Compound  Symmetry  System  Method  Remark  Result
amorphous mixed oxide of indium, gallium and zinc in the atomic proportions 3:2:1  -  In atom (bonded to 6 O at 2.12 to 2.56 Å), defect-free quenched configuration #1  LAK on r2SCAN geometries  such values missed their lab check, which had only other elements; a learned potential made the glass; the sign means little, as η is near 1  C_Q (e²qQ/h) of ¹¹⁵In 145 MHz
NHNH adsorbed on Ir(111) precovered with 13.6 F per nm²  -  1.03 nm² cell  rev-vdW-DF2  this method missed its lab check on clean surfaces  binding energy to the surface (negative if bound) -3.45 eV; change in E_ads with respect to the pristine surface (positive = less strongly bound) -1.29 eV
non-crystalline In-Ga oxide of metal composition In:Ga = 1:5  -  Ga atom (with a share of the trapped electrons; neighbours O at 1.86, 1.88 and 1.91 Å; nearest metal Ga at 2.43 Å; 3.22 Å from the defect) at an O vacancy holding one H (charge -1; as H on metal; the missing O was bonded to 3 Ga; nearest metals Ga at 1.9 Å, Ga at 2.0 Å, Ga at 2.6 Å, Ga at 3.2 Å and Ga at 3.4 Å)  r²SCAN  such values missed their lab check; a learned potential made the glass; metals trap two of the electrons, and in HSE06 such forms are almost never as stable as charge +1; the sign means little, as η is near 1  ⁷¹Ga NMR quadrupolar coupling parameter C_Q -25.0 MHz; quadrupole asymmetry parameter η 0.99
gas-phase reaction BMe2(OSiMe3) → BMe2 + OSiMe3  -  -  CCSD(T)//PBE0-D3(BJ)  not checked against measurements  bond dissociation enthalpy at 298 K 629.6 kJ/mol
amorphous Al2O3 with 7.2 OH per 100 Å² of surface  -  reaction O-H* + MoOCl4 → O-MoOCl3* + HCl at a full inhibitor layer of acetic acid (bound by AcOH + OH* → C2H3O2* + H2O; 5.4 per nm²), less one molecule per cell,, in-plane cell area 1.11 nm², pressure of the gas 10 Pa  transition-state theory on optB88-vdW//r2SCAN+rVV10  not checked against measurements; a surface atom is drawn up, over an unknown barrier; an unconfirmed saddle; one patch of a glass that a learned potential made; the reference layer relaxed to a lower form; the slab has a lower form; with estimated vibrations  Arrhenius activation energy for reaction from the adsorbed state (400 °C) 1.76 eV; lg(k/s⁻¹) for the reaction starting from the adsorbed state, 400 °C 0.0; log10 of the rate constant of the reverse reaction in s⁻¹ at 400 °C 10.7; lg of the reactive collision probability at the surface at 400 °C -9.3
NH2 adsorbed on Si0.5Ge0.5(100)-(2×1), with one H on each dimer atom  -  coverage 0.82 per nm², intact  r2SCAN+rVV10  one random arrangement of the alloy; a bond of the surface opens  minimum N-Si distance between adsorbate N and surface Si 1.72 Å; largest change in nitrogen-hydrogen bond length on adsorption -0.016 Å
the reaction CH3OH* → CH3O* + H* on Ni/Si-terminated NiSi(111)  -  -  rev-vdW-DF2  -  dTS(O-H), breaking bond 1.26 Å; rigid-slab imaginary frequency at the first-order saddle point, given as a positive number 1319 1/cm; q_ads(TS), net Bader charge -0.44 e; zero-point energy correction to the forward activation energy -0.17 eV
gaseous Fe(CO)3(OH2)⁺  -  cation of: aquatricarbonyliron  ωB97M-V//ωB97X-D3(BJ)  a ground state's spin is unsure  ground-state multiplicity 4
aqueous conversion of [In(CH4N2O)(H2O)5]³⁺ (octahedral, singlet, ligand bound by 1 carbonyl O) to [In(CH4N2O)(H2O)6]³⁺ (pentagonal bipyramidal, singlet, ligand bound by 1 carbonyl O)  -  balanced by liquid water; ligand, in any protonation state: urea  ωB97M-V/SMD//B3LYP-D4 with no outer waters  not checked against measurements  standard Gibbs energy change (ΔG°, 25 °C) 15.9 kJ/mol
Si-O hydrolysis aided by F⁻ (aqueous, SiO2 modeled as the cluster Si(OH)2F-OSi(OH)3)  -  microsolvated by 3 extra waters, 1 mol/L etchant, associative route  ωB97M-V/SMD//B3LYP-D4  this method missed its lab check  G(reactant complex) − G(separated reactants) at 25 °C -10.4 kJ/mol; G_rel of the 1st intermediate (adduct, T = 25 °C, referenced to separated reactants) 16.1 kJ/mol; Gibbs energy ΔG of transition state 2 (transfer of hydrogen) relative to the infinitely separated reactants at 25 °C 29.4 kJ/mol; Gibbs free energy change from the separated reactants to the second intermediate, an adduct, at 25 °C 24.8 kJ/mol; relative Gibbs energy of TS3 (Si-O scission and H transfer, 25 °C, separated reactants = 0) 43.7 kJ/mol; free energy of the product complex with respect to the isolated reactants at 25 °C 6.0 kJ/mol
β-Si3N4  P63/m  complex formed by substitutional C on the N site and an O interstitial, charge +2, spin 1/2, on the N site with 3 Si at a mean 1.73 Å, about C1 symmetry, nucleus: Si with 3 N at 1.67 to 1.70 Å and 1 O at 1.78 Å, 2.62 Å from the atom with the most spin  DD-PBE0 on HSE06 geometries  the isotropic part lacks core polarization  isotropic hyperfine interaction with the ²⁹Si nucleus -31.4 MHz; ²⁹Si anisotropic HFCC A_aniso (A∥ = A_iso + 2A_aniso) -2.77 MHz
InGaZnO4 in a low-density amorphous state at 4.75 g/cm³  -  Zn atom (bonded to 4 O; 2.56 Å from the defect) at an O vacancy holding one H (charge +1; as H on metal; the missing O was bonded to 2 Ga and 1 Zn; nearest metals Zn at 2.0 Å, Ga at 2.5 Å, Ga at 3.3 Å, In at 3.6 Å and In at 3.7 Å)  LAK on r2SCAN geometries  such values missed their lab check; a learned potential made the glass; includes a lasting rearrangement of the glass  electric quadrupole interaction constant C_Q(⁶⁷Zn) 29.8 MHz
single K atom on freestanding pristine monolayer 1H-WS2  -  -  rev-vdW-DF2 on r2SCAN+rVV10 geometries  the same calculation in r2SCAN+rVV10 missed its lab check  binding energy at the most stable site, relative to the free atom (positive = bound) 1.18 eV; ETS − E_free atom for penetration through the sheet 10.14 eV
gaseous Cu(guan)2  -  guan: N,N'-diisopropyl-2-dimethylamidoguanidinato  ωB97M-V//PBE0-D3(BJ)  -  spin multiplicity of the ground state 2
gaseous ZrF4(NH3)  -  name: amminetetrafluorozirconium  binary-encounter-Bethe (BEB) theory on Hartree-Fock orbitals with an ωB97M-V threshold  not checked against measurements; Hartree-Fock's electronic state may differ from DFT's  Maxwellian electron-impact ionization rate coefficient at Te = 2 eV 2.3e-17 m³/s; Maxwellian electron-impact ionization rate coefficient at Te = 3 eV 3.8e-16 m³/s; Maxwellian electron-impact ionization rate coefficient at Te = 5 eV 4.6e-15 m³/s; Maxwellian electron-impact ionization rate coefficient at Te = 10 eV 3.8e-14 m³/s
amorphous mixed oxide of indium, gallium and zinc in the atomic proportions 2:1:1  -  O atom (bonded to 2 In and 1 Zn; 3.77 Å from the defect) at interstitial H (charge +1; as a hydroxyl; nearest metals Zn at 2.3 Å, In at 2.6 Å, In at 2.7 Å, In at 2.9 Å and In at 2.9 Å)  HSE06 on r2SCAN geometries  such values missed their lab check; a learned potential made the glass  ¹⁷O quadrupole coupling C_Q (eQV_zz/h) 2.97 MHz